According to r2SCAN+D3(BJ), KNaLiVTe4 [I-4] (remark: doubtful) has an average high-frequency dielectric constant of 7.890 and a directionally averaged long-wavelength refractive index of 2.809.
According to HISS, MgCu₂SiSe₄ [No. 121] has a calculated band gap of 2.6 eV.
According to PET-OMat-S (machine-learned potential), Mg₂BeCd₃Te₆ [No. 156] (remark: without LO-TO splitting) has a highest Γ-point phonon frequency of 452 cm^-1.
In the lab, unstrained HfSiO4 (amorphous) shows a band gap of 6.0 eV. According to mBJ, HfSiO4 [I41/amd] (+2% biaxial strain in the (110) plane, other dimensions held) has a calculated band gap of 6.8 eV.
According to r2SCAN meta-GGA, NiB [No. 11] has a near-Fermi-level density of states (DOS, window half-width ≈ 0.4 eV) of 0.291 states/eV per atom and a maximum zone-centre vibrational frequency of the computational cell of 795.1 cm^-1.
According to r2SCAN+rVV10, Ag₃Cu [No. 139] has an average volume per atom of 16 Å3/atom.
According to r2SCAN+D3(BJ)-ATM, HfPd₆Zn [No. 123] has a near-Fermi-level density of states (DOS, window half-width ≈ 0.2 eV) of 0.731 states/eV per atom.
At the PBEsol+U level, CaCdZnS₃ [No. 8] shows an average volume per atom of 24 Å3/atom.